Computed values

| compound | symmetry | case | theory | average volume per atom [Å3/atom] |
|---|---|---|---|---|
| RuCoSi4 | No. 166 | at 2.5 GPa | PET-OMAD-S (machine-learned potential) | 13 |
| CsLaTi2S6 | No. 187 | at 4.5 GPa | PW91 | 21 |
| Cd7S2Se5 | No. 71 | Immm order with 48% unlike pairs | RPBE | 24 |
| Cd4SeTe3 | No. 25 | - | PBEsol | 33 |